| formula | case | theory | remark | ΔE$_{des}$ of the etch product [eV] |
|---|---|---|---|---|
| HfO$_{2}$($\bar{1}$11) (monoclinic, chlorinated surface, 9.2 Cl/nm²) | reaction Hf(NH3)* + 4 Cl* → Hf vacancy + HfCl4(NH3)(g) at a top Hf atom (originally bonded to 4 O and 3 Cl), 1.31 nm^2 surface supercell | HSE06-D3(BJ)//r2SCAN+rVV10 | not checked against measurements; includes the strain of a crowded layer; may include a rearrangement of the surface | 2.20 |